According to DFT (r2SCAN), the B-decorated Σ3(111)/[1-10] coherent twin GB in fcc-Ir (interstitial site, solute coverage 5.21 atoms/nm²) (remark: the solute's site lies off the boundary plane) has a shortest B-Ir distance of 2.07 Å, a Bader charge of the B solute of 0.37 e and an expansion normal to the boundary, relative to the clean one of 0.30 Å.